Task: estimate the BEEF-vdW result for SrCaAuSb [F-43m].
Answer: direction-averaged hole mass m$_{h}$ (harmonic mean) 0.138 mₑ, isotropic shear modulus μ (Hill approximation) 21.35 GPa, Hill Young's modulus E$_{H}$ 53.79 GPa, C11 83.92 GPa and C12 13.97 GPa

Q: What does DFT-PBEsol give for CsO4I [F-43m] (remark: doubtful)?
A: The direction-averaged hole mass m$_{h}$ (harmonic mean) is 2.883 mₑ.

Task: estimate the DFT (r2SCAN) result for Li$_{2}$HgGeTe$_{4}$ [I-42m].
Answer: direction-averaged hole mass m$_{h}$ (harmonic mean) 0.297 mₑ

Task: estimate the r²SCAN+D3(BJ) result for Ba$_{2}$CdO$_{3}$ [C2/c] (remark: doubtful).
Answer: direction-averaged hole mass m$_{h}$ (harmonic mean) 2.150 mₑ

Task: estimate the DFT-PBEsol result for AgCd$_{2}$AlTe$_{4}$ [I-42m].
Answer: direction-averaged hole mass m$_{h}$ (harmonic mean) 0.226 mₑ, isotropic shear modulus μ (Hill approximation) 15.60 GPa, Hill Young's modulus E$_{H}$ 41.97 GPa, C11 58.78 GPa and C12 38.44 GPa

Q: What does hybrid DFT (HSE06) give for Co$_{4}$P$_{4}$Se$_{3}$S [R3] (remark: doubtful)?
A: The direction-averaged hole mass m$_{h}$ (harmonic mean) is 0.316 mₑ.

Q: What does r²SCAN+rVV10 give for Cs$_{2}$AlVTe$_{4}$ [C2] (remark: doubtful)?
A: The direction-averaged hole mass m$_{h}$ (harmonic mean) is 1.615 mₑ.

Q: What does DFT (r2SCAN) give for MgHfIrIn [F-43m]?
A: The direction-averaged hole mass m$_{h}$ (harmonic mean) is 0.540 mₑ.